First-principles data

CH$_3$CCH(ads) → CH$_3$CC(ads) + H(ads) on Ni-terminated δ-Ni$_2$Si(100) (axes b < a < c) | r2SCAN+rVV10//rev-vdW-DF2 (remark: the same calculation in rev-vdW-DF2 missed its lab check) | forward activation barrier from the adsorbed reactant: 1.04 eV | TS energy vs. gas-phase reactant: -1.20 eV
reaction Ru(cod)(CO)2* → Ru(CO)2* + cod* on Ru(0001), cod: 1,5-cyclooctadiene | RPBE//rev-vdW-DF2 (remark: a much lower path may exist; DFT didn't follow the whole path; the saddle is mainly another motion than the bond's breaking) | forward activation barrier from the adsorbed reactant: 2.19 eV
loss of one O atom from adsorbed MoOCl$_4$ to the Mo(110) surface, leaving MoCl$_4$* and O*, at a NH precoverage of 10.7 per nm², lateral cell area: 1.12 nm² | rev-vdW-DF2 (remark: this method missed its lab check on clean surfaces' barriers; the layer rearranges into a higher form than its reference, and a lower one may exist) | forward activation barrier from the adsorbed reactant: 0.77 eV | TS energy vs. gas-phase reactant: -2.63 eV | coverage-induced shift of the transition-state energy from its clean-surface value, both relative to the gas phase: 3.29 eV
the reaction N2* → 2 N* on Si/Ti-terminated C54-TiSi2(131) (axes a < b < c) | optB88-vdW//rev-vdW-DF2 (remark: the same calculation in rev-vdW-DF2 missed its lab check) | forward activation barrier from the adsorbed reactant: 0.63 eV | TS energy vs. gas-phase reactant: -0.19 eV
CH$_3$CHCH$_3$(ads) → CH$_3$CCH$_3$(ads) + H(ads) on Si-terminated NiSi$_2$(111) | rev-vdW-DF2 (remark: this method missed its lab check) | forward activation barrier from the adsorbed reactant: 1.78 eV
CFO(a) → CF(a) + O(a) on the Cu(111) facet | r2SCAN+rVV10//rev-vdW-DF2 (remark: the same calculation in rev-vdW-DF2 missed its lab check) | forward activation barrier from the adsorbed reactant: 2.08 eV
reaction SiHOCH(CH2N(CH3)2)(CH3)* → dmap* + SiH* on Ni/Si-terminated NiSi(010) (axes b < a < c), dmap: 1-dimethylamino-2-propoxide | optB88-vdW//rev-vdW-DF2 (remark: the same calculation in rev-vdW-DF2 missed its lab check) | forward activation barrier from the adsorbed reactant: 0.09 eV
elementary step CH$_2$OH* + * → CHOH* + H* on tetragonal MoSi$_2$(112) with Si termination | RPBE//rev-vdW-DF2 (remark: the barrier may be too low, as DFT didn't follow the whole path) | forward activation barrier from the adsorbed reactant: 1.63 eV
reaction CO* → C* + O* on N-terminated ε-TaN(10-11) | RPBE//rev-vdW-DF2 | forward activation barrier from the adsorbed reactant: 0.77 eV | TS energy vs. gas-phase reactant: -0.45 eV
reaction MoH(NH3)Cp2* → MoHCp2* + NH3* on Mo/N-terminated β-Mo2N(001) | optB88-vdW//rev-vdW-DF2 (remark: the same calculation in rev-vdW-DF2 missed its lab check) | forward activation barrier from the adsorbed reactant: 0.59 eV
surface reaction Al(CH$_3$)$_3$_ads → Al(CH$_3$)$_2$_ads + CH$_3$_ads at the Al/Sc-terminated (111) surface of Al$_3$Sc | RPBE//rev-vdW-DF2 | forward activation barrier from the adsorbed reactant: 0.30 eV | TS energy vs. gas-phase reactant: 0.10 eV
AlH$_2$Cl* → AlHCl* + H* on Al/Rh-terminated RhAl(110) | optB88-vdW//rev-vdW-DF2 (remark: the same calculation in rev-vdW-DF2 missed its lab check; an earlier saddle may be higher) | forward activation barrier from the adsorbed reactant: 0.02 eV | TS energy vs. gas-phase reactant: -2.92 eV
CH$_3$NCH$_2$* → CH$_3$NCH* + H* on Al/Ir-terminated IrAl(110) | rev-vdW-DF2 (remark: this method missed its lab check; the saddle has no imaginary mode on a rigid slab) | forward activation barrier from the adsorbed reactant: 0.50 eV | TS energy vs. gas-phase reactant: -1.16 eV
surface reaction CH$_3$OH_ads → CH$_3$_ads + OH_ads at the Al/Co-terminated (110) surface of CoAl | RPBE//rev-vdW-DF2 (remark: the program warned about an electronic state) | forward activation barrier from the adsorbed reactant: 1.27 eV | TS energy vs. gas-phase reactant: 1.15 eV
breakdown of Ir(CO)$_3$ already adsorbed on iridium (211) into Ir(CO)$_2$* and CO* | RPBE//rev-vdW-DF2 | forward activation barrier from the adsorbed reactant: 0.04 eV
scission of H$_2$O* into OH* and H* on the (011) face of IrSi terminated by Si (axes b < a < c) | r2SCAN+rVV10//rev-vdW-DF2 (remark: the same calculation in rev-vdW-DF2 missed its lab check) | forward activation barrier from the adsorbed reactant: 0.21 eV | TS energy vs. gas-phase reactant: -0.71 eV
the reaction BH2Cl* → BH2* + Cl* on W(110) | rev-vdW-DF2 (remark: this method missed its lab check) | forward activation barrier from the adsorbed reactant: 0.18 eV | TS energy vs. gas-phase reactant: -2.69 eV
dissociation of adsorbed SiH$_2$N(CH$_3$)$_2$ into adsorbed N(CH$_3$)$_2$ and adsorbed SiH$_2$ on the Ru/Si-terminated (110) surface of CsCl-type RuSi | rev-vdW-DF2 (remark: this method missed its lab check; the saddle has no imaginary mode on a rigid slab) | forward activation barrier from the adsorbed reactant: 1.17 eV
the reaction CHCHC* → CCHC* + H* on Rh(111) precovered with 7.9 O per nm², 1.01 nm² cell | optB88-vdW//rev-vdW-DF2 (remark: the same calculation in rev-vdW-DF2 missed its lab check on clean surfaces' barriers; the layer rearranges into a higher form than its reference, and a lower one may exist; the search may have missed a lower arrangement of the layer) | forward activation barrier from the adsorbed reactant: 1.10 eV | E$_{TS}$ − E(separately adsorbed products): 0.34 eV | coverage-induced shift of the transition-state energy from its clean-surface value, both relative to the gas phase: 1.95 eV
the reaction AlH(Cp)* → Al(Cp)* + H* on Al-terminated RuAl(100) | optB88-vdW//rev-vdW-DF2 (remark: the same calculation in rev-vdW-DF2 missed its lab check) | forward activation barrier from the adsorbed reactant: 0.55 eV
the reaction AlBr2I* → AlBrI* + Br* on Al-terminated γ-TiAl(110) | r2SCAN+rVV10//rev-vdW-DF2 (remark: the same calculation in rev-vdW-DF2 missed its lab check; the slab's lower magnetic state isn't used) | forward activation barrier from the adsorbed reactant: 0.10 eV | TS energy vs. gas-phase reactant: -2.21 eV
Ti(NH$_2$)F$_3$* → Ti(NH)F$_3$* + H* on N/Ti-terminated TiN(100) | r2SCAN+rVV10//rev-vdW-DF2 (remark: the same calculation in rev-vdW-DF2 missed its lab check) | forward activation barrier from the adsorbed reactant: 1.41 eV
reaction Cu(acac)2* → Cu(CH3C(O)CHC(CH2)O)(acac)* + H* on Al-terminated θ-CuAl2(001) precovered with 1.6 acac per nm², 1.83 nm² cell, acac: acetylacetonate | rev-vdW-DF2 (remark: this method missed its lab check on clean surfaces' barriers; the surface itself rearranges; the layer rearranges into a higher form than its reference, and a lower one may exist; it may split as it lands) | forward activation barrier from the adsorbed reactant: 1.08 eV
AlH$_2$I(ads) → AlHI(ads) + H(ads) on Al-terminated Al$_3$Ti(110) | r2SCAN+rVV10//rev-vdW-DF2 (remark: the same calculation in rev-vdW-DF2 missed its lab check) | forward activation barrier from the adsorbed reactant: 0.43 eV | TS energy vs. gas-phase reactant: -1.85 eV